Calculated properties

rev-vdW-DF2 run on the reaction Rh(EtCp)(cod)* → Rh(cyclo[CH2CH2CHCHCH2CHCHCH])(EtCp)* + H* on Rh(111) precovered with 5.7 NH per nm², 1.57 nm² cell, cod: 1,5-cyclooctadiene finished: r(C···H) of the scissile bond in the transition structure = 1.55 Å, ν_imag of the transition state (magnitude, slab frozen) = 754 1/cm, net atomic Bader charges summed over the adsorbate in the transition state = -0.07 e, zero-point energy correction to the forward activation energy = -0.24 eV
rev-vdW-DF2 run on the reaction iPr-dad* → CH3CH(CH3)NCHCHNC(CH3)CH3* + H* on Ni(111), iPr-dad: 1,4-diisopropyl-1,4-diazabutadiene finished: r(C···H) of the scissile bond in the transition structure = 1.54 Å, ν_imag of the transition state (magnitude, slab frozen) = 947 1/cm, net atomic Bader charges summed over the adsorbate in the transition state = -0.71 e, zero-point energy correction to the forward activation energy = -0.19 eV